* Ca2EuMg2 (P4_2/mnm): DFT-PBE formation energy per atom -0.1 eV/atom
* K2CoTiO4 (I-4): r²SCAN+U formation energy per atom -2.3 eV/atom
* Ti3Mn6ZnAl2 (Immm): DFT-PBE formation energy per atom -0.2 eV/atom
* Be2CdAs2 (P-3m1): hybrid DFT (HSE06) formation energy per atom -0.1 eV/atom
* SrEu(CO3)2 (Pm): r²SCAN+rVV10 formation energy per atom -2.5 eV/atom
* Ca2Y2P3 (R-3m): r²SCAN+rVV10 formation energy per atom -1.5 eV/atom
* Pb7Hg3S10 (C2/m): r²SCAN+rVV10 formation energy per atom -0.5 eV/atom
* Nb5VSn2 (P-4m2): DFT-PBE formation energy per atom -0.1 eV/atom